First-principles data

With PBE0-D3(BJ)/SMD//B3LYP-D4, we obtain for the aqueous HF etch reaction that breaks the In-O bond of [In(OH)$_{3}$-OSi(OH)$_{3}$]⁻ (In-silicate model cluster) (3 additional explicit water molecules, 1 M etchant, pathway in which the metal first binds the incoming group) (remark: this method missed its lab check; includes the metal's uptake of water; the metal may hold too few waters; forms with a further bridge, which can be much lower, were left out) a product-complex free energy at 25 °C, referenced to the free reactants of -17.0 kJ/mol.

With ωB97M-V/SMD//B3LYP-D4, we obtain for the HF$_{2}$⁻-induced splitting of the Si–N bond of the water-solvated silicon nitride cluster Si(NHSiH$_{3}$)$_{2}$F-NHSiH$_{3}$ (3 additional explicit water molecules, 1 M etchant, associative mechanism) (remark: this method missed its lab check) a product-complex free energy at 25 °C, referenced to the free reactants of -46.8 kJ/mol.

Calculations on the Si-Si cleavage reaction between F⁻(aq) and the Si(SiH$_{3}$)(OH)$_{2}$-SiH$_{3}$ cluster model of silicon (3 additional explicit water molecules, 1 M etchant, associative mechanism) with DLPNO-CCSD(T)/CBS//B3LYP-D4 plus ωB97M-V/SMD solvation (remark: this method missed its lab check) yield a product-complex free energy at 25 °C, referenced to the free reactants of -85.3 kJ/mol.

Calculations on the aqueous-phase hydrolysis of the Si-N linkage by H$_{3}$O⁺ in the Si(CH$_{3}$)$_{2}$(NH$_{2}$)-NHSiH$_{3}$ cluster representing SiCN (3 additional explicit water molecules, 1 M etchant, associative mechanism) with LC-ωPBE-D3(BJ)/SMD//B3LYP-D4 (remark: this method missed its lab check) yield a product-complex free energy at 25 °C, referenced to the free reactants of -54.8 kJ/mol.